Calculated properties

the gas-phase reaction SiMe3(acac) → SiMe3 + acac (acac: acetylacetonato) was studied in PBE0-D3(BJ), where its shortest Si-O bond length to the leaving ligand in the reactant equals 1.683 Å, its d_max(Si-O) to the leaving ligand in the reactant equals 5.514 Å, its total Wiberg-Mayer bond order to the leaving ligand equals 0.70, its relaxed force constant of the cleaved bond, before cleavage equals 364 N/m, its net Bader charge on the leaving group in the reactant equals -0.86 e and its electronic bond dissociation energy without fragment relaxation equals 453 kJ/mol.
the gas-phase reaction SiMe3(OAc) → SiMe3 + OAc was studied in PBE0-D3(BJ), where its shortest Si-O bond length to the leaving ligand in the reactant equals 1.707 Å, its d_max(Si-O) to the leaving ligand in the reactant equals 2.931 Å, its total Wiberg-Mayer bond order to the leaving ligand equals 0.69, its relaxed force constant of the cleaved bond, before cleavage equals 329 N/m, its net Bader charge on the leaving group in the reactant equals -0.86 e and its electronic bond dissociation energy without fragment relaxation equals 514 kJ/mol.
Within PBE0-D3(BJ), the gas-phase reaction Si(NMe2)3(acac) → Si(NMe2)3 + acac (acac: acetylacetonato) is found to have a shortest Si-O bond length to the leaving ligand in the reactant of 1.676 Å, a d_max(Si-O) to the leaving ligand in the reactant of 5.540 Å, a total Wiberg-Mayer bond order to the leaving ligand of 0.66, a relaxed force constant of the cleaved bond, before cleavage of 352 N/m, a net Bader charge on the leaving group in the reactant of -0.85 e and an electronic bond dissociation energy without fragment relaxation of 473 kJ/mol.